According to r2SCAN, a neutral Al vacancy (site 1 of 2) in Al3B2As5 (space group I-4m2) (50-atom cell, from the pure elements) has a defect formation enthalpy ΔHf of 2.72 eV.

At the LDA level, Zr_i^× in ZrY2P3 (space group I4/mmm, No. 139) (30-atom cell, from the pure elements) (remark: doubtful: it includes the strain energy of another functional's geometry) shows a defect formation enthalpy ΔHf of 2.24 eV.